Co at the coincidence interface of Ru(0001) with O-terminated α-quartz SiO2(0001), one solute atom per 0.82 nm², matched at 13:4 surface cells, rotated by 13.9°, SiO2 strained by -0.9% and -0.9%
functional: DFT-PBEsol
remark: not checked against measurements; an idealized interface, with no sites tried inside the SiO2
segregation energy from a substitutional site in bulk Ru (negative if bound) (most stable site): -0.42 eV

Cu at the [11̄00](112̄1) STGB in hcp Ru (tilt axis [11̄00], boundary plane (112̄1)), in the boundary plane on an Ru site, 1 solute per 0.84 nm²
functional: DFT-r2SCAN
remark: this method missed its lab check
segregation energy from a substitutional site in bulk Ru (negative if bound): -0.48 eV

Ti at the Ru(0001)/β-Si₃N₄(0001) coincidence interface, on the most open Ru position, 1 solute per 1.58 nm², 25:3 surface-cell ratio, 30° in-plane rotation, Si₃N₄ under 2.6% and 2.6% strain
functional: DFT-r2SCAN
remark: not checked against measurements; an idealized interface, with no sites tried inside the Si3N4
segregation energy from a substitutional site in bulk Ru (negative if bound): -0.80 eV

cobalt at the coincidence-lattice interface between Ru(0001) and the N-terminated (0001̄) face of wurtzite-structure AlN, A = 0.76 nm² per solute, coincidence lattice of 4:3 surface meshes, azimuthal rotation 30°, AlN strained by 0.5% and 0.5%
functional: DFT-r2SCAN
remark: not checked against measurements; an idealized interface, with no sites tried inside the AlN
segregation energy from a substitutional site in bulk Ru (negative if bound) (most stable site): -0.41 eV

Ta at the coincidence interface of Ru(0001) with Si-terminated 3C-SiC(111), substituting on the most open Ru site, one solute atom per 0.76 nm², matched at 4:3 surface cells, rotated by 30°, SiC strained by 1.4% and 1.4%
functional: DFT-r2SCAN
remark: not checked against measurements; an idealized interface, with no sites tried inside the SiC
segregation energy from a substitutional site in bulk Ru (negative if bound): -0.90 eV

Cu segregated to the coincidence interface between Ru(0001) and N-terminated TaN(0001) in the WC structure, solute at the most compressed of the Ru sites, 1.01 nm² of interface per solute, matching 16:13 surface unit cells, rotated 13.9°, TaN at 2.2% and 2.2% strain
functional: DFT-r2SCAN
remark: not checked against measurements; an idealized interface, with no sites tried inside the TaN
segregation energy from a substitutional site in bulk Ru (negative if bound): -0.72 eV

Co at the Ru(0001)/TiN(111) coincidence interface with Ti-terminated TiN, A = 1.01 nm² per solute, coincidence lattice of 16:13 surface meshes, azimuthal rotation 13.9°, TiN strained by 0.3% and 0.3%
functional: DFT-r2SCAN
remark: not checked against measurements; an idealized interface, with no sites tried inside the TiN
segregation energy from a substitutional site in bulk Ru (negative if bound) (most stable site): -0.45 eV

interfacial Mo in the Ru(0001)/two-layer graphene coincidence supercell, substituting on the most open Ru site, one solute atom per 0.82 nm², matched at 13:16 surface cells, rotated by 13.9°, graphene strained by -1% and -1%
functional: r2SCAN+rVV10
remark: not checked against measurements; an idealized interface, with no sites tried inside the graphene
segregation energy from a substitutional site in bulk Ru (negative if bound): -0.11 eV